At the r2SCAN+rVV10 with HSE06 band edges level, Al on Si's site in Ac3Si2S8I (space group C2/c) (remark: further charges may be stable) shows a (+1/-1) thermodynamic transition level above the valence band edge of 0.86 eV and a (+1/-1) thermodynamic transition level below the conduction band edge of 3.14 eV. According to r2SCAN+rVV10 with HSE06 band edges, the point defect Li_Mg in MgGeTe2 (space group R-3m) (remark: Its formation energy is below zero at every Fermi level, so either the crystal takes up this defect in bulk, or a competing phase that would limit it isn't listed) has a (0/-1) thermodynamic transition level above the valence band edge of 0.00 eV and a (0/-1) thermodynamic transition level below the conduction band edge of 0.63 eV.